{"compound": "rhombohedral Ti2Fe3Sb2", "space_group": "R3m, #160", "method": "r²SCAN+rVV10", "hole mass (harmonic mean over directions) [m_e]": 0.795}
{"compound": "Ca2MgRh3", "space_group": "P63/mmc", "method": "PBEsol", "computed band gap [eV]": 0.0}
{"compound": "orthorhombic HgZn2Te3", "space_group": "Imm2, #44", "method": "SCAN", "computed band gap [eV]": 0.5}
{"compound": "tetragonal Tl2ZnSiTe4 (100) surface", "space_group": "I-42m, #121", "system": "16.7 Å thick film", "method": "LDA", "remark": "doubtful: it includes the strain energy of another functional's geometry", "surface energy [J/m2]": 0.3}
{"compound": "Pd6NiAl2", "system": "(001) slab, approximately 12 Å in thickness, {110}-oriented in the parent tetragonal frame, magnesium in place of the outermost aluminum", "method": "HSE06", "density of states within about 0.2 eV of the Fermi level [states/eV per atom]": 0.270, "spin polarisation near the Fermi level [%]": -12.50, "largest spin moment on one atom [μB]": 1.487}
{"compound": "Ba2AgIn7", "space_group": "P-4m2", "system": "neutral In vacancy (site 4 of 5), 30-atom cell", "method": "PBEsol", "remark": "doubtful: a label or description may not fit the structure that was computed", "density of states within about 0.4 eV of the Fermi level [states/eV per atom]": 0.436}
{"compound": "Al5As2P2Sb", "space_group": "Imm2", "method": "PBEsol", "hole mass (harmonic mean over directions) [m_e]": 0.344, "shear modulus (Hill average) [GPa]": 39.05, "Young's modulus (Hill average) [GPa]": 99.39, "highest zone-centre vibration of the computed cell [cm⁻¹]": 421.7, "energy of mixing from Al5As4Sb and Al5P4Sb in the Imm2 structure [meV/atom]": 2.797, "Poisson's ratio (Hill average)": 0.273}
{"compound": "tetragonal TaNbRh6", "space_group": "P4/mmm, #123", "method": "r2SCAN", "density of states within about 0.4 eV of the Fermi level [states/eV per atom]": 0.573, "energy of mixing from TaRh3 and NbRh3 in the Pm-3m structure [meV/atom]": 0.748}
{"compound": "monoclinic AgPdAuSn4", "space_group": "P2/m, #10", "method": "r2SCAN", "mean distance from Pd to its 8 nearest neighbours [Å]": 2.804, "mean distance from Ag to its 8 nearest neighbours [Å]": 2.873}
{"compound": "tetragonal InSb2O4Br", "space_group": "P4/mmm, #123", "system": "neutral Br vacancy, 32 atoms per supercell", "method": "HSE06", "remark": "doubtful", "net spin moment of the cell [μB]": 0.250, "largest spin moment on one atom [μB]": 0.014}
{"compound": "GdCuIn", "space_group": "P-62m", "method": "PBEsol", "lowest optical phonon at the zone centre (negative if imaginary) [cm⁻¹]": 79.48}
{"compound": "monoclinic Bi3Te2Se2 (110) surface", "space_group": "C2/m, #12", "system": "8.3 Å thick film", "method": "PBEsol", "ionization energy [eV]": 4.2}
{"compound": "monoclinic Bi2In2Sb2Se9", "space_group": "C2/m, #12", "method": "optB86b-vdW", "remark": "doubtful: it includes the strain energy of another functional's geometry", "formation energy [eV/atom]": -0.4}
{"compound": "monoclinic RbTlS (110) surface", "space_group": "C2/m, #12", "system": "8.4 Å thick film", "method": "HSE06", "electron affinity [eV]": 2.0}
{"compound": "tetragonal Y2MnAsO8 (100) surface", "space_group": "I-4m2, #119", "system": "10.6 Å thick film", "method": "PBEsol", "computed band gap [eV]": 0.6}
{"compound": "Ge2SSe", "system": "neutral Se vacancy in a sheet, 32 atoms per supercell", "method": "HSE12s", "ionization energy [eV]": 4.7}